wurtzite AlN with Be on 16.7% of the cation sites and Ge on 16.7% of the cation sites, stress-free, one quasi-random Al32Be8Ge8N48 cell, single domain / r2SCAN+rVV10 / frozen-ion piezoelectric stress coefficient e33: -0.52 C/m² / internal-strain term of e33: 1.68 C/m² / C33 at fixed internal atomic coordinates: 492 GPa
Si, C interstitial adjacent to substitutional S, charge +1, spin 1/2, about Cs symmetry, nucleus: Si with 1 S at 2.26 Å and 3 Si at 2.32 to 2.38 Å, 3.25 Å from the atom with the most spin, mean of 2 alike / HSE06 / Voronoi spin population of the atom: 0.034 electrons / local s-channel spin population (PAW-sphere projection): 0.003 electrons / integrated p spin density inside the atomic PAW sphere: 0.015 electrons / d-projected spin magnetization within the atom's PAW sphere: 0.001 electrons
normal O site near the interface of an amorphous HfO₂ film on amorphous InGaZnO₄, 0.9 Å into the amorphous InGaZnO4 from interface 2, total charge +1, reaction: O-H → H on another O, sought towards the channel's middle / r2SCAN + transition-state theory with a kT/h prefactor (remark: one path at one site in one model; not checked against measurements) / log₁₀ of the forward reaction rate (s⁻¹) including zero-point energy at 125 °C: 2.1 / log₁₀ of the forward reaction rate (s⁻¹) including zero-point energy at 400 °C: 6.7 / log10(k_reverse [s⁻¹]) at 125 °C, incl. ZPE: 5.1 / log10(k_reverse [s⁻¹]) at 400 °C, incl. ZPE: 8.5
non-crystalline HfO₂ with 6.7 surface OH groups per square nanometer, reaction BuCCH → C6H9* + H* (by C-H scission; BuCCH = 1-hexyne), supercell area of 1.19 nm² / r2SCAN+rVV10 (remark: one patch of a glass that a learned potential made) / r(H–O) for the bond formed, product structure: 0.97 Å / r(C–Hf) for the bond formed, product structure: 2.25 Å
O-vacancy defect near the interface between HfO₂ and Si(001), within the amorphous HfO₂ layer, 3.8 Å from its boundary with the upper (001) face of Si (interface 1), bonded neighbors of the site: 4 Hf / HISS (remark: one site in one model; not converged with the cell's size; a lower structure may be missing; the same calculation in HSE06 missed its lab check) / U_eff (q = +1): -0.17 eV
cubic Cu2 Hf1 In1 (space group Fm-3m, No. 225) / r2SCAN (remark: not checked against measurements) / ballistic-limit conductance per cross-sectional area, current crossing the (001) plane: 0.558 ×10¹⁵ S/m² / ballistic-limit conductance per cross-sectional area, current crossing the (110) plane: 0.591 ×10¹⁵ S/m² / ballistic-limit conductance per cross-sectional area, current crossing the (111) plane: 0.631 ×10¹⁵ S/m² / average Sharvin conductance per unit area over all plane orientations: 0.597 ×10¹⁵ S/m²
amorphous SiO2, reaction Si-O + HCl → Si-Cl + H-O of one molecule with one Si-O bond, at one 1.62 Å bond picked as typical, with the attacked Si bonded to 4 O, and the leaving O to 2 Si at an angle of 140° to the bond / PBE0-D3(BJ) on r2SCAN+rVV10 geometries (remark: not checked against measurements; a learned potential made the glass) / energy of the pre-reaction complex relative to the gas-phase molecule and the bare glass: -0.43 eV
gaseous FeCp(CO), name: carbonyl(cyclopentadienyl)iron / binary-encounter-Bethe (BEB) theory on Hartree-Fock orbitals with an ωB97M-V threshold (remark: not checked against measurements; Hartree-Fock's electronic state may differ from DFT's) / total electron-impact ionization cross section at 50 eV: 14.5 Å² / total electron-impact ionization cross section at 70 eV: 15.7 Å² / total electron-impact ionization cross section at 100 eV: 15.7 Å² / total electron-impact ionization cross section at 200 eV: 13.0 Å² / total electron-impact ionization cross section at 500 eV: 8.00 Å² / total electron-impact ionization cross section at 1000 eV: 4.96 Å²
the gas-phase dissociation SiBrI2 → SiBrI + I / B2GP-PLYP-D3(BJ)//ωB97X-D3(BJ) (remark: not checked against measurements) / ΔE_diss(0 K): 1.57 eV
removal of a neutral CH₃ fragment from CH₃CHF₂⁺ in vacuum to leave CHF₂⁺, parent molecule: 1,1-difluoroethane / ωB97M-V//ωB97X-D3(BJ) (remark: not checked against measurements) / ΔE of dissociation at 0 K: 1.20 eV
gas-phase reaction BH2F → BH2 + F / ωB97M(2)//PBE0-D3(BJ) (remark: not checked against measurements) / bond dissociation enthalpy, ΔH_298: 705.6 kJ/mol
the gas-phase dissociative ionization e⁻ + CF3CF=CHF → CHFCFCF2⁺ + F + 2 e⁻, parent molecule: (Z)-1,2,3,3,3-pentafluoropropene / PBE0-D3(BJ)//ωB97X-D3(BJ) / thermochemical onset at 0 K: 12.77 eV
bare (010)-oriented β-Ga₂O₃ surface, C atom (in C5HF6O2; bonded to 3 F and C; C-F 1.31 to 1.42 Å, C-C 1.57 Å) of reacted hexafluoroacetylacetone (enol) (split into C5HF6O2 (on Ga and O) and H (on O)), 0.73 nm⁻² coverage / r2SCAN ΔSCF on r2SCAN+rVV10 geometries (remark: its lab check passed, but had no case like this; the surface is metastable, as it has a lower form; other products may be lower; less sure, as electrons probably drifted into a level that the hole pulls down) / E_B(C 1s) (adsorbate-free surface E_vac = 0, calibrated to one experimental line): 298.13 eV
a-In–Ga–Zn–O with cation ratio In:Ga:Zn = 2:1:1, O atom (bonded to 3 In; 1.88 Å from the defect) at interstitial H (charge -1; as a hydroxyl; nearest metals In at 2.5 Å, Zn at 2.6 Å, Ga at 2.6 Å, In at 2.6 Å and In at 3.0 Å) / r2SCAN (remark: such values missed their lab check; a learned potential made the glass; it may ionize in a larger cell; metals trap two of the electrons, and in HSE06 such forms are almost never as stable as charge +1; includes a lasting rearrangement of the glass) / ¹⁷O quadrupolar coupling constant C_Q: 4.74 MHz / η_Q: 0.23
bare Ru(0001), reaction [C4H7O]* + HfCp(NMe2)3 → NMe2* + [C4H7O]Hf(C5H5)(NMe2)2* (HfCp(NMe2)3 = (cyclopentadienyl)tris(dimethylamido)hafnium) at a full inhibitor layer of butanal (bound by butanal → C4H7O* + ½ H2; 3.8 per nm²), less one molecule per cell,, 1.57 nm² cell, gas at 10 Pa / transition-state theory on rev-vdW-DF2//r2SCAN+rVV10 (remark: not checked against measurements; from a constrained structure, not a true saddle; the product can fall back, so it assumes a further step that takes 1 s; with estimated vibrations) / base-10 logarithm of the per-site net rate in s⁻¹ at 150 °C, assuming no competing reactions: -9.3 / base-10 logarithm of the per-site net rate in s⁻¹ at 250 °C, assuming no competing reactions: -9.0 / base-10 logarithm of the per-site net rate in s⁻¹ at 350 °C, assuming no competing reactions: -10.4
the aqueous cleavage of the Si-C bond of SiF3-CH3 (a cluster model of a low-k organosilicate) by water, 3 further explicit waters, in pure water, an alternative to the lowest path found, associative path / ωB97M-V/C-PCM//B3LYP-D4 (remark: this method missed its lab check) / activation free energy at 25 °C (largest rise from the reactants or any earlier minimum): 159.9 kJ/mol
bare NiAl(110), C atom (bonded to O and Co; one of 2 alike) of intact adsorbed Co(CO)3(NO), coverage 1.08 per nm² / r2SCAN on r2SCAN+rVV10 geometries / C Bader charge (ground state): 1.08 e / C Bader charge (core-hole state, incl. hole charge): 0.42 e / Bader electrons gained by the adsorbate upon core-hole creation (overestimates the charge transfer): 0.96 / full span of initial-state C 1s XPS shifts within the set of like atoms (highest − lowest): 0.08 eV
cubic Al1 Sb1 (space group F-43m, No. 216), 90° Shockley partials, Burgers vector 1/6⟨112⟩, line along ⟨110⟩, glide plane (111), core structure: glide set, with the single-period reconstruction, dipole array with cores 21 Å apart / r2SCAN (remark: not checked against measurements; the cell has little or no gap, so it may not be converged) / shortest Al-Sb bond length at the Sb core: 2.62 Å / length of the most extended aluminum–antimony bond at the antimony core: 2.76 Å / homonuclear Sb-Sb bond length, Sb core: 3.12 Å
CHOH on Mo(110) with 8.9 preadsorbed Cl atoms per nm², A = 1.12 nm² / optB88-vdW//rev-vdW-DF2 (remark: the same calculation in rev-vdW-DF2 missed its lab check on clean surfaces) / formation energy (gas-phase references: CH₄, H₂O, H₂): 2.32 eV
the gas-phase oxidative addition Ru(C2H5)Cp(CO) + CH4 → RuH(C2H5)(CH3)Cp(CO) / ωB97M-V//ωB97X-D3(BJ) (remark: this method missed its lab check on activation energies; a lower saddle may exist) / TS enthalpy at 298 K relative to separated reactants (singlet pathway, step 2 of 2): 71.3 kJ/mol
CFBr₂ + Cl⁺ + 2e⁻ channel in the electron ionization of gas-phase CFClBr₂ / PBE0-D3(BJ)//ωB97X-D3(BJ) / thermochemical onset at 0 K: 16.06 eV
Ga vacancy near the interface of Al2O3 on GaN(0001), 3.4 Å deep in GaN from interface 1, the Ga-polar (0001) face of GaN in contact with Al₂O₃, 4-fold N coordinated / TASK (remark: one site in one model; shallow levels aren't counted; the defect moves or rebonds away from this site; includes a wider rearrangement of the stack) / thermodynamically stable charge state for E_F at the GaN valence band maximum: 3 e / stable charge q at the GaN conduction-band edge Fermi level position: -3 e
InGaZnO₄ (amorphous), Ga atom (bonded to 5 O; 2.42 Å from the defect) at interstitial H (charge -1; as H on metal; nearest metals In at 1.7 Å, Ga at 2.4 Å, In at 2.6 Å, In at 3.1 Å and In at 3.2 Å) / r2SCAN (remark: not checked against measurements; a learned potential made the glass; usually not the lowest form at this charge; without the cell's charged background, about 0.2 eV higher per unit of positive charge; with the core hole its sign may differ) / initial-state Ga 1s core-level binding energy shift relative to the Ga average in the defect-free film: -0.07 eV / change in the atom's initial-state Ga 1s binding energy on introducing the defect: -0.17 eV
gas-phase dissociative ionization e⁻ + GaMe2(OH2) → GaMe2⁺ + H2O + 2 e⁻ / r2SCAN-D4//ωB97X-D3(BJ) (remark: not checked against measurements) / thermochemical onset at 0 K: 6.34 eV
an N vacancy near the interface of Si3N4 on Si(001), 0.3 Å into the amorphous Si3N4 from interface 1, total charge +1, reaction: among the atoms of the N vacancy + H2, a step that breaks H-H and forms Si-H, Si-N and Si-H / HSE06 (remark: one path at one site in one model; not checked against measurements) / energy change of the reaction (products minus reactants): -2.26 eV
CHC adsorbed on the Pt (111) facet / rev-vdW-DF2 / sum of net atomic Bader charges over the adsorbate: -0.24 e / adsorbate-induced work function change, one adsorbate per 1.29 nm²: -0.35 eV / top harmonic vibrational frequency of the adsorbed species: 3161 cm⁻¹
Co (space group P63/mmc), free-standing 0.61 nm diameter [2-1-10] nanowire, 7 atoms per repeat / PBEsol (remark: this method missed its lab check on elements' work functions) / Φ: 4.49 eV
diffusion of the Ir vacancy along the Σ3 (111)[1-10] symmetric tilt grain boundary in CsCl-type IrAl / PBEsol (remark: not checked against measurements) / [1-10] migration barrier: 2.01 eV / [11-2] migration barrier: 2.01 eV / lowest activation energy for migration along the boundary minus that in the bulk: -2.57 eV / migration barrier in the easiest direction minus the bulk's, plus the segregation energy: -1.49 eV
isolated Mg⁰–Cl⁰ atom pair, lowest state found, referenced to the free atoms / scalar-relativistic r2SCAN (remark: not checked against measurements) / interaction potential at an internuclear distance of 1.5 Å: 5.161 eV / interaction potential at an internuclear distance of 1.6 Å: 1.784 eV / interaction potential at an internuclear distance of 1.8 Å: -1.899 eV / interaction potential at an internuclear distance of 2 Å: -3.291 eV
cubic C1 Ta1 (space group Fm-3m, No. 225), V_Ta–O complex, O coordinated to 5 Ta, host C displaced off-site, vacancy formation energy included, O from H₂O releasing H₂, removed Ta referenced to elemental Ta / r2SCAN (remark: not checked against measurements) / E_sol (no ZPE): 5.02 eV / solution energy E_sol including zero-point energy: 4.78 eV
tetragonal Mo1 Si2 (space group I4/mmm, No. 139), (101) surface, outer planes as cut: Si/Mo/Si/Si at depths of 0.0/1.0/2.0/3.0 Å, axes: 3.2 × 3.2 × 7.9 Å / rev-vdW-DF2 (remark: not checked against measurements) / surface energy γ: 2.4 J m-2
the reaction cyclo[C(CH2CH3)CH2CH2CH2CH]* → cyclo[C(CH2CH3)CH2CH2CHCH]* + H* on Ni-terminated δ-Ni2Si(100) (axes b < a < c) / harmonic transition-state theory on r2SCAN+rVV10//rev-vdW-DF2 (remark: the same calculation in rev-vdW-DF2 missed its lab check on barriers) / log10 k_fwd (s⁻¹) at 200 °C: 5.3 / log10 k_fwd (s⁻¹) at 300 °C: 6.7 / log10 k_fwd (s⁻¹) at 400 °C: 7.7 / log10 of the reverse rate constant in s⁻¹ at 300 °C, per site at unit coverages: 8.2 / log10 of the reactive sticking probability at 300 °C: 0.0